Calculated properties

Zr4Nb4Ni (space group C2/m) by linear response in PBEsol -> λ 1.17
Li4IrN2 (space group P63/mmc) by linear response in r²SCAN -> λ 0.18
B1 HoS by linear response in PBEsol -> λ 0.61
ScV2MoC3H (space group R3m) by linear response in PBEsol -> λ 0.69
MgNbB4 (space group Immm), spin-orbit: if heavy by linear response in r²SCAN -> λ 0.31
YB (space group R-3m) by linear response in r²SCAN -> λ 0.64
Pd4BH2 (space group Cmmm) by linear response in PBEsol -> λ 0.39
Sc8O7 (space group R-3m) by linear response in r²SCAN -> λ 1.22